the reaction AlCpCl* → Al(Cp)* + Cl* on Al-terminated Ni2Al3(10-11) by rev-vdW-DF2 (remark: the saddle has no imaginary mode on a rigid slab; the saddle is mainly another motion than the bond's breaking) → Al-Cl bond length in the transition state (breaking bond) 2.51 Å, Bader charge on the adsorbate in the transition state (net) -0.73 e, change in forward activation energy on including zero-point energy 0.06 eV